HSE06@PBE run on CdF4Sr (space group P4/mmm, no. 123) finished: computed minimum direct band gap = 6.122 eV
RPBE run on O6SnSr2Zr (space group I4/m, no. 87) finished: computed minimum direct band gap = 3.760 eV
PBE run on C4Si3Ti (space group P3m1, no. 156) finished: computed minimum direct band gap = 1.366 eV
PBE0@PBE run on ordered In0.5Ga0.5Se (space group R3m, no. 160), +4.5% uniaxial strain along [1-100] (remark: doubtful: a single step from semilocal orbitals may not be sound here) finished: computed minimum direct band gap = 1.010 eV